Computed values

Crystal & Space group & Case & Functional & Lowest optical-branch frequency at the BZ center (negative for an imaginary mode) [cm⁻¹] \\
\hline
orthorhombic NbGe$_2$ & #70 & - & MACE-MPA-0 (machine-learned potential) & 107.8 \\
hcp Y & #194 & - & DFT-PBEsol & 89.81 \\
monoclinic Mg$_3$ZnO$_4$ & #12 & +1% biaxial strain in the (001) plane & rigid-ion Morse (force field) & 159.5 \\
Na2CoGaO4 & P-3m1 & - & SevenNet-0 (machine-learned potential) & 52.80 \\
SnSSe & - & sheet & MACE-MPA-0 (machine-learned potential) & -52.33 \\
B2 FeAl & - & +2% uniaxial strain along [001], other dimensions held & MACE-MPA-0 (machine-learned potential) & 274.6 \\
WSeTe & - & two-dimensional (2D) nanosheet, +2.25% uniaxial strain along a shortest lattice vector & DFT-PBEsol & 138.7 \\
tetragonal Tc$_2$Al & #139 & -1.5% uniaxial strain along [001] & PET-OMAD-S (machine-learned potential) & 265.7 \\